Computed values

Pr2RhAu in P21/m by DFT (r2SCAN) (remark: 4f moments left out) → magnetization M 0.00 μB per atom